{"compound": "tetragonal LiS5Y4", "space_group": "I4/m", "method": "DFT (r2SCAN)", "mean Li Bader volume [Å3]": 3.8, "mean Y Bader volume [Å3]": 15.1, "mean S Bader volume [Å3]": 28.6}